{"formula": "TmNb2B6", "sg": "P6/mmm", "xc": "r2SCAN meta-GGA", "modulus of rigidity [GPa]": 224, "elastic modulus (E) [GPa]": 519}
{"formula": "Nb₂Co₃Ge(0001) surface", "sg": "P6₃/mmc, hexagonal", "case": "no spin", "xc": "DFT (PBEsol)", "surface energy γ [J m⁻²]": 2.47}